| crystal | case | functional | remark | result |
|---|---|---|---|---|
| amorphous phase of GeS2 | one Xe atom, at the saddle point of the hop through one cell's limiting aperture, centered 2.59 Å from the closest atom of the undeformed glass, nearest contact Xe–S 3.30 Å | r2SCAN+rVV10 | a learned potential made the glass; the top is approximate, as no saddle converged | harmonic vibrational frequency of the guest's highest mode with the glass atoms frozen 100 cm-1; 2nd highest harmonic frequency of the guest (host atoms fixed) 60 cm-1 |
| amorphous Si:H at 10 at.% H concentration (cell composition H12Si108) | one Kr atom, at rest in the lowest-energy site of one cell, centered 2.48 Å from the nearest atom of the pristine glass, shortest contact Kr–H 2.69 Å | r2SCAN+rVV10 | a learned potential made the glass | harmonic vibrational frequency of the guest's highest mode with the glass atoms frozen 90 cm-1; 2nd highest harmonic frequency of the guest (host atoms fixed) 60 cm-1; 3rd highest harmonic frequency of the guest (host atoms fixed) 40 cm-1 |